Calculated properties

Formula & System & Theory & Remark & Result \\
\hline
CH$_{3}$O adsorbed on the Ir(111) surface with 1.9 preadsorbed EtCp ligands per nm² & 1.61 nm² of surface per periodic cell & rev-vdW-DF2 & this method missed its lab check on clean surfaces & formation energy w.r.t. CH$_{4}$(g) + H$_{2}$O(g) + H$_{2}$(g) 1.12 eV \\
Cu(cyclo[CCHCHCHCH])(P(CH3)3) adsorbed on Al/Cu-terminated η2-CuAl(001) (axes b < c < a) & - & optB88-vdW//rev-vdW-DF2 & the same calculation in rev-vdW-DF2 missed its lab check & E$_{form}$ using solid Cu and CH$_{4}$, PH$_{3}$ and H$_{2}$ gases as references 5.35 eV \\
N vacancy near the interface of SiO2 on Si3N4 (model 2) & 2.2 Å deep in amorphous Si$_{3}$N$_{4}$ measured from interface 2, site bonded to 3 Si atoms, Fermi level at its own VBM, N$_{2}$ molecules as reservoir & HISS & one site in one model; not checked against measurements & E$_{form}$(q = +1) 0.36 eV; E$_{form}$(q = 0) 4.02 eV; E$_{form}$(q = -1) 7.26 eV; E$_{form}$(q = -2) 12.37 eV \\
ZrI$_{2}$ adsorbate on D0₂₃-type ZrAl$_{3}$(110), Al termination & - & optB88-vdW//rev-vdW-DF2 & the same calculation in rev-vdW-DF2 missed its lab check & energy of formation from Zr(s), HI(g) and H$_{2}$(g) -4.25 eV \\
O vacancy near the interface of amorphous Al$_{2}$O$_{3}$ on single-layer MoS$_{2}$ & depth 3.7 Å in a-Al$_{2}$O$_{3}$ from interface 1, 3-fold Al-coordinated site, E$_{F}$ = E$_{V}$(1L-MoS$_{2}$), O$_{2}$ molecule as reference & r²SCAN+rVV10 & one site in one model; not checked against measurements & E$_{form}$(q = 0) 7.05 eV \\
N vacancy close to the Si$_{3}$N$_{4}$/GaN interface for the two polar orientations of GaN & 0.8 Å into the GaN from interface 2, the N face, (000-1), of GaN against Si3N4, at a site bonded to 3 Ga + 1 Si, Fermi level at the VBM of GaN, against N2 molecules & HISS & one site in one model; not converged with the cell's size; not checked against measurements & E$_{form}$(q = -1) 6.99 eV; E$_{form}$(q = -2) 10.58 eV; E$_{form}$(q = -3) 14.33 eV \\
atomic H adsorbed on Si-terminated MnP-type RhSi(011) (axes b < a < c) precovered with 6.3 Cl per nm² & 1.58 nm² cell & rev-vdW-DF2 & this method missed its lab check on clean surfaces & ΔE$_{f}$ (vs. H$_{2}$(g)) -0.39 eV; coverage-induced change in adsorption energy from the clean surface (positive if weaker) -0.10 eV \\
CHC(CF$_{3}$)O on Rh(100) & - & rev-vdW-DF2 & this method missed its lab check & formation energy with CH$_{4}$(g), H$_{2}$O(g), HF(g) and H$_{2}$(g) as reference species 4.21 eV \\
adsorbed RuF on the mixed Ru/Si-terminated (110) surface of CsCl-type RuSi with a precoverage of 4.1 F atoms per nm² & 0.97 nm² of surface per periodic cell & optB88-vdW//rev-vdW-DF2 & the same calculation in rev-vdW-DF2 missed its lab check on clean surfaces & energy of formation from Ru(s), HF(g) and H$_{2}$(g) 0.58 eV; coverage-induced change in adsorption energy from the clean surface (positive if weaker) -0.16 eV \\
SiH$_{2}$I adsorbed on Ni/Si-terminated NiSi(111) precovered with 1.9 dmap per nm² & 1.54 nm² cell, dmap: 1-dimethylamino-2-propoxide & RPBE//rev-vdW-DF2 & the same calculation in rev-vdW-DF2 missed its lab check on clean surfaces; the layer has a lower arrangement that the search missed & formation energy w.r.t. SiH$_{4}$(g) + HI(g) + H$_{2}$(g) -1.53 eV \\
CH2CH2OH adsorbed on Mo(110) precovered with 2.9 (CH3)3CN per nm² & 1.75 nm² cell & RPBE//rev-vdW-DF2 & the same calculation in rev-vdW-DF2 missed its lab check on clean surfaces & formation energy w.r.t. CH$_{4}$(g) + H$_{2}$O(g) + H$_{2}$(g) 3.44 eV \\
an O vacancy near the interface of amorphous Al2O3 on amorphous SiO2 & 3.2 Å into the amorphous Al2O3 from interface 2, at a site bonded to 3 Al, Fermi level at the VBM of amorphous Al2O3, against O2 molecules & HISS & one site in one model; not checked against measurements & E$_{form}$(q = 0) 6.66 eV; E$_{form}$(q = -1) 13.23 eV \\
atomic Ta adsorbed on Al-terminated Al$_{3}$Ta(110) precovered with 17.9 Ta per nm² & 1.4 nm² of surface per periodic cell & r²SCAN+rVV10//rev-vdW-DF2 & the same calculation in rev-vdW-DF2 missed its lab check on clean surfaces & formation energy relative to Ta(s) 0.22 eV; coverage-induced change in adsorption energy from the clean surface (positive if weaker) -2.19 eV \\
an In vacancy near the interface of Al2O3 on In-terminated InP(001) & 3.5 Å into the InP from interface 1, the upper cation-terminated (001) face of InP against Al2O3, at a site bonded to 4 P, Fermi level at the VBM of InP, against tetragonal In & r²SCAN & one site in one model; not checked against measurements & E$_{form}$(q = -2) 5.21 eV; E$_{form}$(q = -3) 6.05 eV \\
atomic Si adsorbed on Ni-terminated δ-Ni2Si(100) (axes b < a < c) precovered with 13.4 Si per nm² & 1.05 nm² cell & r²SCAN+rVV10//rev-vdW-DF2 & the same calculation in rev-vdW-DF2 missed its lab check on clean surfaces & formation energy with SiH$_{4}$(g) and H$_{2}$(g) as reference states -0.15 eV \\
chlorine interstitial in melt-quenched amorphous InGaZnO$_{4}$ (3 K/ps) & for E$_{F}$ at the CB minimum and ½Cl$_{2}$ as the reservoir, at the position where Cl settles at charge -1 as chloride, with bond distances to Zn of 2.47, 2.59 and 2.83 Å & HISS & a learned potential made the glass; not checked against measurements; one site in one model; includes a lasting rearrangement of the glass & E$_{form}$, charge state -1 -1.26 eV \\
Ru(CH3NC(CH3)NCH2)(Me-amd) adsorbed on Ru(10-15) & Me-amd: N,N'-dimethylacetamidinate & r²SCAN+rVV10//rev-vdW-DF2 & the same calculation in rev-vdW-DF2 missed its lab check & E$_{form}$ using solid Ru and CH$_{4}$, NH$_{3}$ and H$_{2}$ gases as references 6.00 eV \\
near-interface hydrogen interstitial in HfO$_{2}$/SiO$_{2}$/strained Si$_{0.75}$Ge$_{0.25}$(001) (lattice-matched in plane to Si) & 0.6 Å into the Si0.75Ge0.25 from interface 1, the upper (001) face of Si0.75Ge0.25 against SiO2, bonded to 2 Si at charge +1, bonded to 1 Si at charge -1, Fermi level at the VBM of Si0.75Ge0.25, against H2 molecules & r²SCAN & one site in one model; not checked against measurements & E$_{form}$(q = +1) 0.82 eV; E$_{form}$(q = 0) 1.28 eV \\
SiH$_{2}$CH$_{3}$ adsorbed on the Si-terminated Mo$_{3}$Si(110) surface precovered with 17.7 Si atoms/nm² & 1.35 nm² of surface per periodic cell & optB88-vdW//rev-vdW-DF2 & the same calculation in rev-vdW-DF2 missed its lab check on clean surfaces; the search may have missed a lower arrangement of the layer & formation energy w.r.t. CH$_{4}$(g) + SiH$_{4}$(g) + H$_{2}$(g) -0.39 eV; coverage-induced change in adsorption energy from the clean surface (positive if weaker) 0.50 eV \\
Si-site vacancy close to the SiO$_{2}$/4H-SiC interface, model 4 with SiO$_{2}$ on both polar faces & 6.4 Å into the 4H-SiC from interface 2, the C face, (000-1), of 4H-SiC against SiO2, at a site bonded to 4 C, Fermi level at the VBM of 4H-SiC, against Si & HSE & one site in one model; the defect moves or rebonds away from this site; a broken-symmetry spin state; not checked against measurements & E$_{form}$(q = 0) 7.33 eV \\
CCHCHCHCCC on the Al/Ru-terminated (110) surface of RuAl & - & optB88-vdW//rev-vdW-DF2 & the same calculation in rev-vdW-DF2 missed its lab check & formation energy with CH$_{4}$(g) and H$_{2}$(g) as reference states 8.17 eV \\
single O atom on CoAl(110) (Al/Co termination) with 6.6 preadsorbed CO per nm² & 0.91 nm² of surface per periodic cell & optB88-vdW//rev-vdW-DF2 & the same calculation in rev-vdW-DF2 missed its lab check on clean surfaces & formation energy with H$_{2}$O(g) and H$_{2}$(g) as reference states -1.22 eV; coverage-induced change in adsorption energy from the clean surface (positive if weaker) -0.30 eV \\
SiH$_{2}$OCH(CH$_{3}$)$_{2}$ on the Si/Ti-terminated (0001) surface of Ti$_{5}$Si$_{3}$ & - & optB88-vdW//rev-vdW-DF2 & the same calculation in rev-vdW-DF2 missed its lab check; the program warned about an electronic state & formation energy with CH$_{4}$(g), H$_{2}$O(g), SiH$_{4}$(g) and H$_{2}$(g) as reference species -1.24 eV \\
Sc on Hf's site near the interface of amorphous HfO2 on amorphous SiO2 & 0.0 Å into the amorphous HfO2 from interface 2, at a site bonded to 7 O, Fermi level at the VBM of amorphous HfO2, against hcp Sc and hcp Hf & HISS & one site in one model; a hybrid's energy for a metal is a doubtful reference; not checked against measurements & E$_{form}$(q = +1) 1.30 eV; E$_{form}$(q = 0) 2.71 eV; E$_{form}$(q = -1) 3.63 eV \\
MoH2(NH3)Cp2 adsorbed on Mo/N-terminated β-Mo2N(001) & - & r²SCAN+rVV10//rev-vdW-DF2 & the same calculation in rev-vdW-DF2 missed its lab check; an adsorbate's ring lies on the surface, and has nearly left its metal & E$_{form}$ using solid Mo and CH$_{4}$, NH$_{3}$ and H$_{2}$ gases as references 8.23 eV \\
Cu(CH3CH(CH3)NC(CH3)NC(CH3)CH3) adsorbed on Al/Cu-terminated θ-CuAl2(101) & - & rev-vdW-DF2 & this method missed its lab check & E$_{form}$ using solid Cu and CH$_{4}$, NH$_{3}$ and H$_{2}$ gases as references 5.86 eV \\
interstitial O$_{2}$ molecule in a-GaZnO with Ga:Zn = 2:1 & void-adjacent sites (mean), Fermi energy at the CB minimum, w.r.t. O$_{2}$ gas & HSE06 (relaxed in HSE06) & a learned potential made the glass; not checked against measurements, and a related check on crystals missed; without dispersion & E$_{form}$, charge state 0 0.71 eV; E$_{form}$, charge state -1 -0.31 eV; E$_{form}$, charge state -2 -1.19 eV \\
vacant O site near the boundary between Al$_{2}$SiO$_{5}$ and GaN(0001) & 0.8 Å into the amorphous Al2SiO5 from interface 1, the Ga face, (0001), of GaN against Al2SiO5, at a site bonded to 2 Al + 1 Ga, Fermi level at the VBM of GaN, against O2 molecules & HISS & one site in one model; not checked against measurements & E$_{form}$(q = +1) 2.36 eV; E$_{form}$(q = 0) 5.64 eV \\
O interstitial in amorphous In-Ga-O (In:Ga = 2:1) & where the defect of charge 0 is a peroxide species, first O coordinated to Ga at 1.92 Å and In at 2.18 Å, second to In at 2.15 and 2.26 Å, E$_{F}$ at the bottom of the conduction band, with respect to 1/2 O$_{2}$ & DD-PBE0 & a learned potential made the glass; not checked against measurements, and a related check on crystals missed; a single hole may be bound too weakly; one site in one model & E$_{form}$, charge state -1 0.22 eV \\
O_i point defect near the interface of a-HfO$_{2}$ on a-InGa$_{3}$Zn$_{2}$O$_{8}$ & 0.0 Å into the amorphous HfO2 from interface 2, bonded to 2 O at charge +2, bonded to 2 Hf + 1 In + 1 Zn at charge -2, Fermi level at the VBM of amorphous InGa3Zn2O8, against O2 molecules & HISS & one site in one model; the defect moves or rebonds away from this site; not checked against measurements & E$_{form}$(q = 0) 0.50 eV \\
interstitial O in a non-crystalline In-Ga-Zn mixed oxide (In:Ga:Zn = 3:2:1 by moles of metal) & at a site where it rests at charge 0 as a peroxide ion, with O bonded to In at 2.28 Å, In at 2.43 Å, In at 2.49 Å, and O bonded to In at 2.14 Å, In at 2.20 Å, In at 2.43 Å, Fermi level at the conduction band minimum, against ½O2 & HSE & a learned potential made the glass; not checked against measurements, and a related check on crystals missed; one site in one model & E$_{form}$, charge state 0 1.22 eV; E$_{form}$, charge state -2 -1.45 eV \\
an O vacancy near the interface of Al2O3 on In-terminated InAs(001) & 4.5 Å into the amorphous Al2O3 from interface 2, the lower cation-terminated (001) face of InAs against Al2O3, at a site bonded to 3 Al, Fermi level at the VBM of InAs, against O2 molecules & HSE & one site in one model; includes a wider rearrangement of the stack; a nearby site is lower; a lower state of another sort isn't counted; a lower structure may be missing; not checked against measurements & E$_{form}$(q = +2) 2.72 eV \\